DFT results

| crystal | space group | functional | result |
|---|---|---|---|
| Ba₂C₆As | #164 | r2SCAN+rVV10 | volume 17.0 Å^3/atom |
| CsCuZrCl6 | R3m | r2SCAN+rVV10 | mass per unit volume 3.10 g/cc; decomposition energy ΔEd (compound minus competing phases) 56 meV/atom; E_coh 3.97 eV/atom |